Computed values

bare TiN(100), intact adsorbed SOCl2, coverage 0.86 per nm²; r2SCAN on r2SCAN+rVV10 geometries (remark: partly dissociated, with a bond stretched by over 18%; at best metastable, as a reacted form is lower); work function with the adsorbate: 4.22 eV